DFT results

## interstitial O near the interface of SiO2 on Si0.5Ge0.5(001) strained to Si, 1.0 Å into the Si0.5Ge0.5 from interface 2, bonded to 2 Si at charge 0
TASK results
remark: one site in one model; shallow levels aren't counted
charge state stable throughout the band gap of Si₀.₅Ge₀.₅: 0.00 e

## a Si dangling bond (backed by one Ge, one O and one Si) with Sb in place of the Si near the interface of HfO2/SiO2 on Si0.5Ge0.5(001) strained to Si, 0.6 Å into the Si0.5Ge0.5 from interface 1, the upper (001) face of Si0.5Ge0.5 against SiO2
HSE06 results
remark: one site in one model; shallow levels aren't counted
charge state stable throughout the band gap of Si₀.₅Ge₀.₅: 0.00 e

## N on Si's site with added H near the interface of pseudomorphic Si0.5Ge0.5 on Si(001), 3.1 angstroms inside the silicon from interface 1
HISS results
remark: one site in one model; shallow levels aren't counted
charge state stable throughout the band gap of Si₀.₅Ge₀.₅: 0.00 e